Computed values

crystal, symmetry, system, method, remark, ionization potential (IP) [eV]
Tl2CdGeS4, I-42m, "(100) surface, 11.5 Å film", GGA-PBEsol, -, 5.81
orthorhombic GaAl3BAs5(010), Imm2, 7.7 Å film, HSEsol, -, 5.42
InSbSSe2, -, two-dimensional structure, HSE, doubtful, 5.70
monoclinic TlCu3S2(110), C2/m, 10.9 Å film, r²SCAN, -, 4.55
rhombohedral NiGaF6(10-10), R-3, 4.2 Å film, GGA-PBEsol, -, 8.92
hexagonal KScO2(11-20), P63/mmc, 4.8 Å film, HSE, -, 4.16
monoclinic CuTeSeCl, P21/c, "two-dimensional structure, 1 layer", MS1, -, 5.22
cubic SrAuBi(110), F-43m, 10.0 Å film, HSE, -, 3.17